Relaxed structures from a DFT study of the reaction O-H* + AlMe3 → O-AlMe2* + CH4 (first ligand exchange) on 4H-SiC(0001), with one OH on each top Si atom

They can include metastable forms, forms that only their symmetry keeps from distorting, and reference structures, such as a clean host or a free molecule. Many lattices were held, and may come from another functional. Learned potentials proposed many of the starting structures, and made any amorphous part.

A slab (1 Al, 50 C, 29 H, 12 O and 48 Si atoms), relaxed in r2SCAN+rVV10 with the first 36 atoms held:
140
Lattice="10.6518 0 0 -5.3259 9.2248 0 0 0 27.5" pbc="T T F"
H 0 0 6
H 5.326 0 6
H 2.663 1.538 6
H 7.989 1.538 6
H 0 3.075 6
H 5.326 3.075 6
H -2.663 4.613 6
H 2.663 4.613 6
H 0 6.15 6
H 5.326 6.15 6
H -2.663 7.688 6
H 2.663 7.688 6
C 0 0 7.098
C 5.326 0 7.098
C 2.663 1.537 7.098
C 7.989 1.537 7.098
C 0 3.075 7.098
C 5.326 3.075 7.098
C -2.663 4.612 7.098
C 2.663 4.612 7.098
C 0 6.15 7.098
C 5.326 6.15 7.098
C -2.663 7.687 7.098
C 2.663 7.687 7.098
Si 3.551 0 7.729
Si 8.877 0 7.729
Si 0.888 1.537 7.729
Si 6.214 1.537 7.729
Si -1.775 3.075 7.729
Si 3.551 3.075 7.729
Si 0.888 4.612 7.729
Si 6.213 4.612 7.729
Si -1.775 6.15 7.729
Si 3.551 6.15 7.729
Si -4.438 7.687 7.729
Si 0.888 7.687 7.729
C 8.877 0 9.615
C 0.888 1.539 9.615
C 6.214 1.539 9.616
C -1.776 3.075 9.615
C 3.551 3.072 9.615
C 0.887 4.614 9.615
C 6.213 4.614 9.615
C -1.778 6.149 9.616
C 3.552 6.149 9.614
C -4.438 7.69 9.616
C 0.888 7.689 9.614
C -1.775 9.222 9.615
Si 0.001 0.004 10.246
Si 5.325 0.001 10.243
Si 2.663 1.533 10.244
Si 7.99 1.537 10.244
Si 0 3.077 10.244
Si 5.327 3.076 10.245
Si 2.665 4.611 10.24
Si 7.987 4.61 10.245
Si -0.002 6.153 10.241
Si 5.327 6.153 10.245
Si -2.664 7.687 10.248
Si 2.664 7.686 10.243
C 0 0.008 12.129
C 5.326 0.005 12.126
C 2.663 1.528 12.126
C 7.991 1.534 12.127
C 0.001 3.08 12.126
C 5.327 3.079 12.129
C 2.667 4.608 12.118
C 7.985 4.606 12.129
C -0.003 6.157 12.121
C 5.328 6.157 12.126
C -2.665 7.686 12.133
C 2.665 7.682 12.125
Si 1.773 6.139 12.749
Si -0.886 1.544 12.766
Si 4.436 1.544 12.761
Si 1.782 3.068 12.751
Si 7.102 3.065 12.766
Si -0.89 4.622 12.754
Si 4.441 4.622 12.76
Si 7.101 6.144 12.766
Si -0.889 7.696 12.763
Si 4.443 7.698 12.765
Si -3.558 9.22 12.778
Si 1.776 9.218 12.752
C 1.791 3.058 14.632
C -0.886 4.637 14.64
C 4.449 4.633 14.65
C 1.774 6.123 14.632
C 1.786 9.207 14.643
C -0.879 1.561 14.664
C 4.442 1.555 14.653
C 7.108 3.049 14.671
C 7.109 6.133 14.657
C -0.882 7.711 14.658
C 4.448 7.709 14.651
C -3.56 9.21 14.675
Si 8.011 1.508 15.245
Si 0.026 3.113 15.231
Si 2.675 7.65 15.227
Si -0.005 0.023 15.34
Si 5.342 0.024 15.254
Si 2.67 1.518 15.265
Si 5.332 3.097 15.267
Si -2.647 4.594 15.265
Si 2.678 4.592 15.253
Si 0.012 6.171 15.257
Si 5.338 6.176 15.265
Si -2.654 7.673 15.272
O 5.492 0.133 16.906
O 2.786 1.457 16.914
O 0.204 3.232 16.859
O 5.439 3.169 16.915
O -2.527 4.507 16.912
O 2.791 4.516 16.899
O 0.118 6.247 16.905
O 5.452 6.25 16.914
O -2.536 7.594 16.919
O 2.772 7.551 16.859
O -0.048 0.129 16.954
O 8.051 1.34 16.957
H 4.698 0.49 17.338
H 7.167 1.024 17.261
H 1.981 1.133 17.348
H 4.639 3.532 17.331
H 1.99 4.148 17.309
H 7.307 4.215 17.345
H -0.683 6.598 17.326
H 4.655 6.614 17.335
H -3.339 7.245 17.341
H 1.989 7.196 17.308
H -0.546 3.585 17.36
Al 9.462 0.676 18.216
H 0.447 2.471 19.247
H -1.19 3.11 19.197
C -0.607 2.189 19.342
H 3.635 7.556 19.285
H 2.185 8.535 19.263
C 3.274 8.584 19.4
H -0.769 1.911 20.39
H 3.44 8.865 20.445

A slab (1 Al, 50 C, 29 H, 12 O and 48 Si atoms), relaxed in r2SCAN+rVV10 with the first 36 atoms held:
140
Lattice="10.6518 0 0 -5.3259 9.2248 0 0 0 27.5" pbc="T T F"
H 0 0 6
H 5.326 0 6
H 2.663 1.538 6
H 7.989 1.538 6
H 0 3.075 6
H 5.326 3.075 6
H -2.663 4.613 6
H 2.663 4.613 6
H 0 6.15 6
H 5.326 6.15 6
H -2.663 7.688 6
H 2.663 7.688 6
C 0 0 7.098
C 5.326 0 7.098
C 2.663 1.537 7.098
C 7.989 1.537 7.098
C 0 3.075 7.098
C 5.326 3.075 7.098
C -2.663 4.612 7.098
C 2.663 4.612 7.098
C 0 6.15 7.098
C 5.326 6.15 7.098
C -2.663 7.687 7.098
C 2.663 7.687 7.098
Si 3.551 0 7.729
Si 8.877 0 7.729
Si 0.888 1.537 7.729
Si 6.214 1.537 7.729
Si -1.775 3.075 7.729
Si 3.551 3.075 7.729
Si 0.888 4.612 7.729
Si 6.213 4.612 7.729
Si -1.775 6.15 7.729
Si 3.551 6.15 7.729
Si -4.438 7.687 7.729
Si 0.888 7.687 7.729
C 8.877 0.001 9.616
C 0.888 1.537 9.615
C 6.214 1.537 9.615
C -1.776 3.077 9.615
C 3.551 3.073 9.616
C 0.889 4.612 9.614
C 6.213 4.613 9.617
C -1.778 6.151 9.616
C 3.552 6.151 9.614
C -4.439 7.688 9.617
C 0.889 7.687 9.614
C -1.776 9.224 9.614
Si 0 0 10.248
Si 2.663 1.535 10.245
Si 7.989 1.539 10.242
Si 0.001 3.075 10.242
Si 5.327 3.074 10.245
Si 2.666 4.613 10.24
Si 7.987 4.614 10.245
Si -0.001 6.15 10.24
Si 5.326 6.15 10.248
Si -2.666 7.69 10.247
Si 2.666 7.688 10.244
Si -0.001 9.223 10.241
C 10.651 0 12.132
C 2.662 1.534 12.126
C 7.99 1.54 12.125
C 0.003 3.075 12.122
C 5.329 3.072 12.13
C 2.669 4.615 12.118
C 7.987 4.614 12.129
C -0.002 6.149 12.119
C 5.326 6.15 12.133
C -2.667 7.693 12.132
C 2.666 7.689 12.126
C -0.002 9.221 12.121
Si 7.099 0.002 12.749
Si 1.783 3.079 12.749
Si 1.774 6.149 12.748
Si 1.767 0.005 12.781
Si -0.885 1.538 12.76
Si 4.437 1.532 12.759
Si 7.104 3.076 12.764
Si -0.887 4.611 12.754
Si 4.442 4.609 12.766
Si -3.55 6.155 12.766
Si -0.891 7.684 12.758
Si 4.442 7.689 12.776
C 7.102 0.006 14.637
C 4.444 1.524 14.648
C 1.794 3.087 14.626
C -0.883 4.608 14.642
C 1.775 6.15 14.629
C -0.887 7.678 14.647
C 1.763 0.014 14.684
C -0.883 1.546 14.652
C 7.114 3.077 14.671
C 4.453 4.601 14.661
C -3.543 6.16 14.659
C 4.445 7.687 14.672
Si 8.005 1.529 15.225
Si 0.032 3.083 15.238
Si 0.012 6.14 15.25
Si 2.664 7.684 15.237
Si 10.636 0.014 15.342
Si 2.675 1.556 15.264
Si 5.34 3.054 15.268
Si -2.643 4.628 15.262
Si 2.679 4.625 15.255
Si 5.34 6.145 15.273
Si -2.656 7.706 15.268
Si 0.007 9.209 15.257
O 8.07 1.472 16.941
O 2.798 1.647 16.911
O 5.492 2.954 16.915
O 0.282 3.112 16.859
O -2.523 4.663 16.913
O 2.798 4.688 16.899
O 0.122 6.105 16.9
O 5.489 6.096 16.918
O 2.704 7.699 16.872
O -2.529 7.757 16.919
O 0.099 9.152 16.905
O 10.551 0.106 16.954
H 7.265 1.866 17.336
H 2.008 2.048 17.311
H 4.679 2.644 17.348
H 1.965 4.928 17.334
H 7.317 4.975 17.348
H -0.701 5.831 17.334
H 1.846 7.784 17.314
H -0.72 8.835 17.319
H 4.653 5.934 17.382
H -3.342 8.021 17.375
H -0.427 2.977 17.509
Al 9.38 0.611 18.19
H -1.236 3.215 19.01
H 3.615 7.469 19.213
C -0.858 2.223 19.3
H 0.204 2.352 19.545
C 3.37 8.505 19.461
H 2.276 8.553 19.55
H 9.294 2.02 20.255
H 3.758 8.71 20.466

A slab (1 Al, 50 C, 29 H, 12 O and 48 Si atoms), relaxed in r2SCAN+rVV10 with the first 36 atoms held:
140
Lattice="10.6518 0 0 -5.3259 9.2248 0 0 0 27.5" pbc="T T F"
H 0 0 6
H 5.326 0 6
H 2.663 1.538 6
H 7.989 1.538 6
H 0 3.075 6
H 5.326 3.075 6
H -2.663 4.613 6
H 2.663 4.613 6
H 0 6.15 6
H 5.326 6.15 6
H -2.663 7.688 6
H 2.663 7.688 6
C 0 0 7.098
C 5.326 0 7.098
C 2.663 1.537 7.098
C 7.989 1.537 7.098
C 0 3.075 7.098
C 5.326 3.075 7.098
C -2.663 4.612 7.098
C 2.663 4.612 7.098
C 0 6.15 7.098
C 5.326 6.15 7.098
C -2.663 7.687 7.098
C 2.663 7.687 7.098
Si 3.551 0 7.729
Si 8.877 0 7.729
Si 0.888 1.537 7.729
Si 6.214 1.537 7.729
Si -1.775 3.075 7.729
Si 3.551 3.075 7.729
Si 0.888 4.612 7.729
Si 6.213 4.612 7.729
Si -1.775 6.15 7.729
Si 3.551 6.15 7.729
Si -4.438 7.687 7.729
Si 0.888 7.687 7.729
C 3.548 0.001 9.616
C 0.887 1.539 9.616
C 6.212 1.539 9.612
C -1.775 3.075 9.615
C 3.549 3.075 9.615
C 0.888 4.614 9.617
C 6.215 4.616 9.615
C 3.55 6.146 9.618
C -1.774 6.151 9.614
C -4.438 7.687 9.615
C 0.89 7.687 9.615
C 3.552 9.223 9.614
Si 0.001 -0.001 10.245
Si 5.325 0 10.239
Si 2.66 1.539 10.248
Si 7.988 1.536 10.238
Si 0.002 3.077 10.245
Si 5.325 3.079 10.239
Si -2.661 4.614 10.242
Si 0.001 6.152 10.244
Si 5.325 6.152 10.249
Si -2.663 7.687 10.245
Si 2.666 7.684 10.245
Si 2.662 4.608 10.251
C 0.004 0.002 12.124
C 5.324 0.001 12.117
C 2.662 1.538 12.135
C 7.986 1.534 12.115
C 0.002 3.078 12.129
C 5.324 3.084 12.116
C -2.659 4.614 12.123
C 2.66 4.605 12.141
C 0.002 6.153 12.129
C 5.324 6.155 12.135
C -2.664 7.684 12.128
C 2.669 7.682 12.127
Si 9.762 1.536 12.748
Si 7.099 3.075 12.742
Si 1.774 9.217 12.747
Si 4.445 1.544 12.75
Si 1.77 3.067 12.783
Si -0.885 4.616 12.759
Si 4.437 4.618 12.769
Si 1.777 6.147 12.766
Si 7.1 6.147 12.764
Si -0.889 7.692 12.76
Si 4.443 7.7 12.778
Si -3.549 9.22 12.77
C 9.755 1.541 14.622
C 4.46 1.553 14.629
C 7.103 3.073 14.62
C 1.778 9.208 14.628
C 1.764 3.058 14.711
C -0.879 4.623 14.661
C 4.437 4.627 14.665
C 1.782 6.145 14.656
C 7.104 6.138 14.657
C -0.882 7.699 14.654
C 4.452 7.716 14.679
C -3.538 9.215 14.655
Si 5.345 0.016 15.248
Si 7.981 1.524 15.218
Si -0.032 3.059 15.248
Si 7.992 4.597 15.244
Si 0.02 0.042 15.323
Si 2.704 1.51 15.266
Si 5.344 3.093 15.252
Si 2.67 4.613 15.281
Si 0.015 6.169 15.257
Si 5.335 6.176 15.278
Si -2.651 7.676 15.27
Si 2.68 7.688 15.268
O 5.47 0.066 16.897
O 0.113 0.237 16.919
O 2.999 1.452 16.878
O 8.023 1.537 16.851
O 5.49 3.171 16.898
O -2.527 4.501 16.902
O 2.791 4.607 16.93
O 0.122 6.18 16.914
O 5.459 6.266 16.925
O -2.522 7.581 16.915
O 2.765 7.653 16.915
O -0.23 3.026 16.96
H -1.014 3.599 17.182
H 4.669 0.439 17.306
H 7.265 1.129 17.297
H 7.339 4.103 17.317
H -0.682 6.519 17.343
H -3.343 7.285 17.342
H 4.681 3.446 17.356
H 1.979 4.805 17.416
H 4.662 6.623 17.351
H 1.916 7.503 17.356
H 2.279 1.398 17.532
Al -0.163 1.446 18.175
H 2.122 2.713 18.933
H 8.371 0.393 19.198
C 1.468 1.891 19.244
C 9.01 1.247 19.447
H 2.121 1.047 19.507
H 8.354 2.126 19.484
H 1.029 2.209 20.198
H 9.38 1.093 20.467

A slab (1 Al, 50 C, 29 H, 12 O and 48 Si atoms), relaxed in r2SCAN+rVV10 with the first 36 atoms held:
140
Lattice="10.6518 0 0 -5.3259 9.2248 0 0 0 27.5" pbc="T T F"
H 0 0 6
H 5.326 0 6
H 2.663 1.538 6
H 7.989 1.538 6
H 0 3.075 6
H 5.326 3.075 6
H -2.663 4.613 6
H 2.663 4.613 6
H 0 6.15 6
H 5.326 6.15 6
H -2.663 7.688 6
H 2.663 7.688 6
C 0 0 7.098
C 5.326 0 7.098
C 2.663 1.537 7.098
C 7.989 1.537 7.098
C 0 3.075 7.098
C 5.326 3.075 7.098
C -2.663 4.612 7.098
C 2.663 4.612 7.098
C 0 6.15 7.098
C 5.326 6.15 7.098
C -2.663 7.687 7.098
C 2.663 7.687 7.098
Si 3.551 0 7.729
Si 8.876 0 7.729
Si 0.888 1.537 7.729
Si 6.214 1.537 7.729
Si -1.775 3.075 7.729
Si 3.551 3.075 7.729
Si 0.888 4.612 7.729
Si 6.214 4.612 7.729
Si -1.775 6.15 7.729
Si 3.551 6.15 7.729
Si -4.438 7.687 7.729
Si 0.888 7.687 7.729
C 3.551 0.003 9.615
C 8.878 0 9.616
C 0.888 1.535 9.616
C 6.214 1.536 9.615
C -1.774 3.076 9.614
C 3.549 3.076 9.616
C 0.887 4.611 9.616
C 6.214 4.611 9.615
C -1.774 6.153 9.616
C 3.551 6.15 9.615
C -4.437 7.686 9.615
C 0.889 7.686 9.616
Si 2.662 1.538 10.248
Si 7.991 1.539 10.243
Si 0.001 3.073 10.245
Si 5.325 3.072 10.241
Si -2.661 4.615 10.24
Si 2.661 4.615 10.245
Si 0.001 6.148 10.245
Si 5.326 6.149 10.244
Si -2.662 7.692 10.245
Si 2.664 7.688 10.244
Si -5.325 9.222 10.246
Si 0 9.223 10.243
C 2.661 1.54 12.133
C 7.991 1.543 12.124
C 0.003 3.069 12.126
C 5.323 3.068 12.12
C -2.659 4.618 12.118
C 2.66 4.619 12.129
C 0.002 6.146 12.13
C 5.327 6.145 12.126
C -2.662 7.697 12.126
C 2.665 7.691 12.127
C 0 9.22 12.125
C 5.326 9.218 12.129
Si 7.099 3.086 12.749
Si 1.769 0.006 12.777
Si 7.102 0.007 12.751
Si -0.882 1.528 12.765
Si 4.437 1.529 12.762
Si 1.776 3.081 12.765
Si -0.885 4.604 12.759
Si 4.437 4.604 12.755
Si -3.544 6.157 12.751
Si 1.777 6.16 12.767
Si -0.889 7.681 12.761
Si 4.441 7.682 12.767
C 7.111 0.019 14.641
C 7.101 3.103 14.632
C -0.877 4.593 14.649
C 4.441 4.589 14.64
C -3.534 6.168 14.631
C 1.767 0.017 14.674
C 4.445 1.515 14.656
C 9.774 1.517 14.651
C 1.784 3.094 14.657
C 1.784 6.177 14.672
C -0.883 7.67 14.653
C 4.447 7.665 14.665
Si 8 1.576 15.226
Si 5.353 6.114 15.232
Si 2.685 7.72 15.246
Si 2.673 1.553 15.271
Si 0.013 3.05 15.265
Si 5.338 3.055 15.257
Si -2.647 4.634 15.252
Si 2.681 4.632 15.266
Si 0.007 6.128 15.266
Si -2.654 7.708 15.264
Si 0.017 9.201 15.252
Si 5.323 9.202 15.339
O 2.792 1.633 16.919
O 8.092 1.669 16.86
O 0.127 2.973 16.913
O 5.446 2.98 16.904
O -2.534 4.709 16.898
O 2.8 4.72 16.911
O 5.536 5.997 16.86
O 0.113 6.057 16.915
O -2.537 7.77 16.913
O 0.166 9.094 16.905
O 2.722 7.897 16.957
O 5.285 9.09 16.953
H 1.988 1.979 17.34
H 7.307 2.028 17.304
H -0.669 2.61 17.336
H 4.642 2.634 17.325
H 1.981 5.009 17.344
H 7.315 5.075 17.308
H -0.69 5.699 17.33
H -3.345 8.093 17.345
H 1.836 8.212 17.256
H -0.63 8.741 17.337
H 4.783 5.655 17.365
Al 4.139 8.556 18.215
H 4.094 6.096 19.151
H 7.57 0.703 19.333
H 9 1.708 19.253
H 5.722 6.748 19.289
C 4.662 7.018 19.339
C 8.666 0.677 19.412
H 4.451 7.278 20.383
H 8.891 0.423 20.454

A slab (1 Al, 50 C, 29 H, 12 O and 48 Si atoms), relaxed in r2SCAN+rVV10 with the first 36 atoms held:
140
Lattice="10.6518 0 0 -5.3259 9.2248 0 0 0 27.5" pbc="T T F"
H 0 0 6
H 5.326 0 6
H 2.663 1.538 6
H 7.989 1.538 6
H 0 3.075 6
H 5.326 3.075 6
H -2.663 4.613 6
H 2.663 4.613 6
H 0 6.15 6
H 5.326 6.15 6
H -2.663 7.688 6
H 2.663 7.688 6
C 0 0 7.098
C 5.326 0 7.098
C 2.663 1.537 7.098
C 7.989 1.537 7.098
C 0 3.075 7.098
C 5.326 3.075 7.098
C -2.663 4.612 7.098
C 2.663 4.612 7.098
C 0 6.15 7.098
C 5.326 6.15 7.098
C -2.663 7.687 7.098
C 2.663 7.687 7.098
Si 3.551 0 7.729
Si 8.876 0 7.729
Si 0.888 1.537 7.729
Si 6.214 1.537 7.729
Si -1.775 3.075 7.729
Si 3.551 3.075 7.729
Si 0.888 4.612 7.729
Si 6.214 4.612 7.729
Si -1.775 6.15 7.729
Si 3.551 6.15 7.729
Si -4.438 7.687 7.729
Si 0.888 7.687 7.729
C 3.552 0.001 9.616
C 8.877 0.002 9.615
C 0.888 1.536 9.614
C 6.214 1.535 9.616
C 3.552 3.076 9.614
C 8.874 3.076 9.616
C 0.888 4.611 9.615
C 6.213 4.612 9.615
C -1.775 6.15 9.615
C 3.552 6.153 9.616
C -4.437 7.686 9.616
C 0.888 7.686 9.615
Si 2.665 1.539 10.243
Si 7.988 1.538 10.248
Si -0.001 3.072 10.241
Si 5.327 3.072 10.244
Si -2.665 4.615 10.245
Si 2.665 4.615 10.24
Si 0 6.148 10.244
Si 5.327 6.149 10.245
Si -2.661 7.688 10.244
Si 2.663 7.692 10.245
Si -5.326 9.223 10.243
Si 0.001 9.222 10.246
C 2.665 1.543 12.124
C 7.987 1.54 12.133
C -0.003 3.068 12.12
C 5.328 3.069 12.125
C -2.666 4.619 12.128
C 2.667 4.618 12.118
C 0.001 6.145 12.126
C 5.328 6.146 12.129
C -2.66 7.692 12.127
C 2.663 7.697 12.126
C 0 9.217 12.128
C 5.327 9.22 12.126
Si 1.773 3.086 12.749
Si 1.777 0.007 12.753
Si 7.094 0.006 12.777
Si 4.444 1.528 12.764
Si 9.763 1.529 12.761
Si 7.101 3.081 12.765
Si -0.89 4.603 12.753
Si 4.441 4.604 12.759
Si -3.55 6.16 12.766
Si 1.781 6.157 12.751
Si -0.885 7.682 12.766
Si 4.437 7.681 12.762
C 1.786 0.019 14.645
C 4.448 1.517 14.649
C 1.774 3.103 14.632
C -0.886 4.588 14.638
C 4.449 4.593 14.649
C 1.791 6.168 14.632
C 7.092 0.017 14.675
C 9.77 1.515 14.655
C 7.109 3.093 14.656
C -3.543 6.176 14.67
C -0.879 7.665 14.664
C 4.442 7.671 14.654
Si 2.676 1.576 15.226
Si 0.024 6.113 15.229
Si -2.64 7.717 15.245
Si 7.999 1.553 15.27
Si 0.012 3.054 15.256
Si 5.338 3.05 15.263
Si -2.646 4.631 15.264
Si 2.679 4.634 15.252
Si 5.332 6.129 15.266
Si 2.67 7.708 15.265
Si -5.31 9.201 15.253
Si -0.005 9.204 15.339
O 8.118 1.634 16.918
O 2.775 1.675 16.859
O 0.117 2.978 16.903
O 5.451 2.977 16.911
O -2.526 4.719 16.91
O 2.792 4.71 16.898
O 0.195 5.991 16.857
O 5.441 6.056 16.915
O 2.785 7.769 16.914
O -5.161 9.094 16.906
O -2.596 7.879 16.957
O -0.048 9.102 16.954
H 1.99 2.025 17.308
H 7.315 1.982 17.34
H -0.685 2.622 17.322
H 4.652 2.614 17.331
H 7.307 5.014 17.342
H 1.991 5.077 17.309
H -0.556 5.626 17.349
H 4.64 5.693 17.329
H 1.981 8.095 17.348
H -3.479 8.196 17.265
H 4.696 8.738 17.338
Al -1.184 8.549 18.217
H 2.151 0.644 19.248
H -1.153 6.137 19.239
H 0.487 6.767 19.214
H 3.58 1.651 19.306
C -0.56 7.056 19.347
C 3.238 0.615 19.402
H 3.393 0.325 20.448
H -0.68 7.354 20.395
